Task: estimate the DFT-r2SCAN result for Mg substituting for Ru at the Σ5 (310)[001] symmetric tilt grain boundary in RuAl with the CsCl structure (Ru-site substitution, d = 1.7 Å from the GB plane, GB area per solute 0.84 nm²) (remark: not checked against measurements).
Answer: E_seg relative to a substitutional site in bulk RuAl (negative if bound) 0.34 eV